C19H10O3 in P-1, no. 2; hybrid DFT (HSE06); theoretical direct band gap 2.58 eV; theoretical E_g^SOC 2.55 eV
LiCrGeTe3 in P2_1/m, no. 11; r²SCAN+rVV10; theoretical direct band gap 0.70 eV; theoretical E_g^SOC 0.35 eV
HgH2SCl2 in Cmc21; hybrid DFT (HSE06); theoretical direct band gap 3.82 eV; theoretical E_g^SOC 3.57 eV; theoretical min. direct gap (incl. SOC) 3.78 eV
CaGaF5 in P2_12_12_1, no. 19; hybrid DFT (HSE06); theoretical direct band gap 8.45 eV; theoretical E_g^SOC 8.44 eV
CsAgBiBr6 in C2, no. 5; hybrid DFT (HSE06); theoretical direct band gap 1.32 eV; theoretical E_g^SOC 1.17 eV
KAc2PaSe6 in R3, no. 146; hybrid DFT (HSE06); theoretical direct band gap 2.94 eV; theoretical E_g^SOC 2.67 eV; theoretical min. direct gap (incl. SOC) 2.70 eV
Cs2Cd3SiAs4 in C222, no. 21; hybrid DFT (HSE06); theoretical direct band gap 1.05 eV; theoretical E_g^SOC 0.99 eV
C18H18Eu2N2O22 in P-1; hybrid DFT (HSE06); theoretical direct band gap 2.82 eV